Computed values

When conduction electrons in WCaSr2O6 (I4/m) is calculated with r2SCAN + spin-orbit coupling, the thermopower S with 1e+18 carriers/cm³ at 300 K is -602 μV/K, the thermopower S with 1e+19 carriers/cm³ at 300 K is -405 μV/K, the thermopower S with 1e+20 carriers/cm³ at 300 K is -216 μV/K and the thermopower S with 1e+21 carriers/cm³ at 300 K is -82 μV/K.
We ran r2SCAN meta-GGA on La6NiGe2S14 (P3) and found that its phonon cutoff frequency is 434 cm^-1, its highest long-wavelength LO phonon frequency ωLO is 434 cm^-1, its ⟨ωph⟩ is 192 cm^-1, its first-moment Debye temperature is 368 K, its largest phonon band gap is 45 cm^-1 and its phonon zero-point energy EZP is 35.6 meV/atom.
We ran r2SCAN meta-GGA on TaSeO5 (P1) (remark: signs depend on the cell's orientation) and found that its Pockels coefficient r22 is 4.26 pm/V, its Pockels coefficient r53 is -2.48 pm/V, its Pockels coefficient r51 is 2.45 pm/V, its Pockels coefficient r11 is -2.16 pm/V, its Pockels coefficient r62 is -2.01 pm/V and its Pockels coefficient r43 is 1.72 pm/V.
We ran r2SCAN meta-GGA on low-pressure magnesium boronitride (remark: without LO-TO splitting) and found that its highest-frequency Γ mode without LO–TO splitting is 1848 cm^-1.
We ran r2SCAN meta-GGA on BaBiO2Cl (Cmcm) (at 600 K) and found that its lattice thermal conductivity κL of an individual 100 nm crystallite along the a axis is 1.5 W m-1 K-1, its single-grain lattice thermal conductivity κl (b axis, 100 nm grain) is 0.50 W m-1 K-1 and its lattice thermal conductivity along the c axis within a single 100 nm grain is 2.8 W m-1 K-1.
We ran r2SCAN meta-GGA on TiRhSi (Pnma) and found that its plasma energy ħω_p is 2.7 eV, its root mean square electron velocity on the Fermi surface is 0.22 ×10⁶ m/s, its logarithmic average phonon frequency ω_log is 20 meV, its Allen–Dynes root-mean-square phonon frequency ω2 is 24 meV, its electron-phonon coupling constant λ times mean square phonon energy is 400 meV² and its phonon energy at 50% of the integrated e-ph coupling strength λ is 19 meV.
We ran r2SCAN meta-GGA on VSbO5 (C2/c) and found that its calculated min. direct gap is 2.36 eV and its bandgap calculated with spin–orbit coupling (SOC) is 2.36 eV.
We ran HSE06 hybrid DFT on GaCdAsS (R3m) and found that its ε∞ is 7.84, its index of refraction is 2.80, its birefringence δ is 0.133, its sub-bandgap reflectance is 0.224 and its electronic polarisability is 15.9 Å³ per formula unit.